Calculated properties

compound & case & method & remark & result \\
\hline
isolated slab with 4 metal-atom layers built from bulk P21/c HfO$_2$ in the (100) orientation & bare & LDA on r2SCAN+rVV10 geometries & not checked against measurements & specific surface energy (mean of both faces) 2.0 J/m2; total energy relative to the bulk m-phase (P21/c) 861.0 meV per cation; size of the vacuum-level shift from one face to the other 0.00 eV \\
CO2 adsorbed on Ru(0001), with a full layer of H in fcc hollows & coverage 0.99 per nm², intact & r2SCAN+rVV10 & - & shortest adsorbate-surface O(ads)···Ru(surf) contact (non-bonded) 3.69 Å; largest change in carbon-oxygen bond length on adsorption 0.001 Å \\
Ag3 supported on H-capped Si(111), with a single H atom per top-layer Si atom & lowest form found, unreacted with the surface & rev-vdW-DF2 & the same calculation in r2SCAN+rVV10 missed its lab check & average adatom–adatom binding energy per atom of the cluster, isolated-adatom reference (positive = attractive) 0.79 eV; binding energy of one atom to the rest of the adsorbed cluster, relative to an isolated adatom (positive if bound) 0.93 eV; energy per atom relative to the bulk metal 1.51 eV; E$_{bind}$ per atom, free-atom reference (positive = stable) 1.25 eV \\
bare W(100) slab & one impact of a neutral 25 eV He atom, incident along the normal, on a line that passes 0.77 Å from W at the top and 1.23 Å from W 1.5 Å below the top, slab at 0 K, depths below the host's highest atom, negative above it & r2SCAN molecular dynamics & one trajectory, not a mean & slab kinetic energy at 12.6 fs 0.74 eV; slab kinetic energy at 14.6 fs 0.77 eV; slab kinetic energy at 18.5 fs 1.15 eV; slab kinetic energy at 20.1 fs 2.16 eV; slab kinetic energy at 27.5 fs 3.06 eV; slab kinetic energy at 31.7 fs 3.07 eV \\
a-SiO$_2$ slab with 4.1 surface OH per nm² & (dimethylamino)dimethyl(3,3,3-trifluoropropyl)silane adsorbed, 1.45 nm² cell & ωB97M-V//r2SCAN+rVV10 & not checked against measurements; one patch of a glass that a learned potential made; the slab has a lower form & energy of molecular adsorption, with negative values meaning bound -1.11 eV \\
hydroxylated bixbyite In2O3(111), with 3.4 bridging OH per nm², after adsorbing 1.1 HCl per nm² & 1.78 nm² cell & rev-vdW-DF2//r2SCAN+rVV10 & a rebuilt layer, which a real surface needn't reach & modification-induced vacuum level shift, measured against the potential deep inside the slab 0.66 eV \\
O vacancy in the vicinity of the a-InGaZn$_4$O$_7$/a-Al$_2$O$_3$ interface & 0.7 Å into the amorphous Al2O3 from interface 1 & DFT-HSE06 & one site in one model; shallow levels aren't counted; includes a wider rearrangement of the stack; a lower structure may be missing & only stable charge state within the gap of amorphous InGaZn$_4$O$_7$ 2 e \\
low-k organosilicate glass (SiCOH) with a 2:3 CH3:Si ratio (Si$_{27}$C$_{18}$O$_{45}$H$_{54}$ supercell) & reaction Si-O + H2 → Si-H + H-O of one molecule with one Si-O bond, at one 1.64 Å bond picked as typical, with the attacked Si bonded to 3 O and 1 C, and the leaving O to 2 Si at an angle of 138° to the bond & r2SCAN on r2SCAN+rVV10 geometries & not checked against measurements; the glass is a bond-switching model & energy of the pre-reaction complex relative to the gas-phase molecule and the bare glass 0.01 eV \\
non-crystalline InGaZnO$_4$ & O vacancy holding two H (charge +1; as two H on metals; the missing O was bonded to 2 In, 1 Ga and 1 Zn; nearest metals Ga at 2.1 Å, In at 2.2 Å, Zn at 2.3 Å, In at 2.5 Å and Zn at 3.2 Å) & DFT-HSE06 & not checked against measurements; a learned potential made the glass; the structure isn't a minimum in HSE06 & energy measured from the midpoint of the two neighbouring charge states' energies (never thermodynamically stable if positive) 2.48 eV \\
Cu self-adatom on Cu(100) with 25 at.% Sn in the outermost layer & - & RPBE & not checked against measurements; the adatom is partly embedded, or the surface buckles under it; the added element's arrangement is assumed & E$_d$ (hopping, easiest direction) 0.421 eV \\
HBr on fluorinated anatase TiO$_2$(101), 5.2 terminal + 5.2 bridging F per nm² & coverage 0.86 per nm², intact & RPBE-D3//r2SCAN+rVV10 & not checked against measurements & ΔE$_{ads}$ (negative means binding) -0.20 eV \\
the reaction CHCCHCHCC* + O* → CCCHCHCC* + OH* on Mo(110) & - & optB88-vdW//rev-vdW-DF2 & the same calculation in rev-vdW-DF2 missed its lab check & activation barrier from reactants adsorbed at infinite separation 1.94 eV \\